Computed values

Within HSE06 hybrid DFT, Y-doped wurtzite Al0.67Sc0.33N with Y on 12.5% of cation sites (unstressed, disorder represented by a single Al26Sc16Y6N48 quasirandom cell) is found to have a static dielectric constant in the c-plane, strain-clamped of 10.14 and a clamped static relative permittivity along the c axis of 14.96.

Sc-doped wurtzite AlN with Sc on 12.5% of cation sites (unstressed, disorder represented by a single Al42Sc6N48 quasirandom cell) was studied in r2SCAN+rVV10, where its static dielectric constant in the c-plane, strain-clamped equals 8.39 and its clamped static relative permittivity along the c axis equals 10.39.

Within DFT (PBEsol), wurtzite-type Al0.67Sc0.33N containing Hf at 6.25% of cation sites and charge-balancing cation vacancies at 2.08% of cation sites (unstressed, disorder represented by a single Al28Sc16Hf3N48 quasirandom cell) is found to have a static dielectric constant in the c-plane, strain-clamped of 10.35 and a clamped static relative permittivity along the c axis of 15.53.

wurtzite GaN co-doped with Mg (33.3% of cation sites) and Nb (16.7% of cation sites) (unstressed, disorder represented by a single Ga24Mg16Nb8N48 quasirandom cell) was studied in DFT (PBEsol) (remark: not checked against measurements), where its static dielectric constant in the c-plane, strain-clamped equals 11.93 and its clamped static relative permittivity along the c axis equals 14.45.

Within r2SCAN meta-GGA, wurtzite AlN co-doped with Zn (8.33% of cation sites) and Hf (8.33% of cation sites) ((0001) film, εxx = εyy = -3%, single SQS cell (Al40Zn4Hf4N48)) (remark: not checked against measurements) is found to have a static dielectric constant in the c-plane, strain-clamped of 8.23 and a clamped static relative permittivity along the c axis of 10.52.

Within r2SCAN+rVV10, wurtzite GaN with La on 33.3% of the cation sites ((0001) film at 0% biaxial strain, one quasi-random Ga32La16N48 cell) (remark: not checked against measurements) is found to have a static dielectric constant in the c-plane, strain-clamped of 17.58 and a clamped static relative permittivity along the c axis of 19.72.

Within r2SCAN+rVV10, wurtzite GaN co-doped with Zn (12.5% of cation sites) and Ti (12.5% of cation sites) (unstressed, disorder represented by a single Ga36Zn6Ti6N48 quasirandom cell) (remark: not checked against measurements) is found to have a static dielectric constant in the c-plane, strain-clamped of 10.93 and a clamped static relative permittivity along the c axis of 12.86.

wurtzite AlN with Mg on 16.7% of the cation sites and Hf on 16.7% of the cation sites ((0001) film at +2% biaxial strain, one quasi-random Al32Mg8Hf8N48 cell) was studied in r2SCAN meta-GGA (remark: not checked against measurements), where its static dielectric constant in the c-plane, strain-clamped equals 9.23 and its clamped static relative permittivity along the c axis equals 13.32.

Within DFT-LDA, Er-doped wurtzite GaN with Er on 25% of cation sites (unstressed, disorder represented by a single Ga36Er12N48 quasirandom cell) (remark: not checked against measurements) is found to have a static dielectric constant in the c-plane, strain-clamped of 10.91 and a clamped static relative permittivity along the c axis of 13.24.

Within r2SCAN+rVV10, wurtzite AlN co-doped with Ca (16.7% of cation sites) and Ti (16.7% of cation sites) ((0001) film, εxx = εyy = +1%, single SQS cell (Al32Ca8Ti8N48)) (remark: not checked against measurements) is found to have a static dielectric constant in the c-plane, strain-clamped of 10.35 and a clamped static relative permittivity along the c axis of 12.86.

Within DFT-LDA, wurtzite GaN co-doped with Be (12.5% of cation sites) and Ti (12.5% of cation sites) (unstressed, disorder represented by a single Ga36Be6Ti6N48 quasirandom cell) (remark: not checked against measurements) is found to have a static dielectric constant in the c-plane, strain-clamped of 11.19 and a clamped static relative permittivity along the c axis of 13.60.

wurtzite Al0.75Sc0.25N co-doped with Zn (8.33% of cation sites) and Si (8.33% of cation sites) (unstressed, disorder represented by a single Al28Sc12Si4Zn4N48 quasirandom cell) was studied in DFT-LDA, where its static dielectric constant in the c-plane, strain-clamped equals 9.88 and its clamped static relative permittivity along the c axis equals 13.31.